First-principles data

Compound	Case	Functional	Remark	Nuclear quadrupole interaction constant C_Q(¹¹⁵In) [MHz]	EFG asymmetry parameter η
a-InGaZnO₄ cooled at a rate of 270 × 10¹² K/s	In atom (neighbours O at 2.10, 2.15, 2.21, 2.26 and 2.29 Å; H at 1.85 Å; nearest metal In at 3.07 Å; 1.85 Å from the defect) at interstitial H (charge -1; as H on metal; nearest metals In at 1.8 Å, In at 1.9 Å, In at 2.6 Å, Zn at 3.2 Å and In at 3.6 Å)	HSE06 on r²SCAN geometries	such values missed their lab check, which had only other elements; a learned potential made the glass; usually not the lowest form at this charge	168	0.80